DFT results

According to G₀W₀@r²SCAN, with the vacuum from r²SCAN, the (011) surface of Ca2PbO4 (space group Pbam) has a G0W0 ionization potential of 5.86 eV and an electron affinity from one-shot GW of 2.74 eV.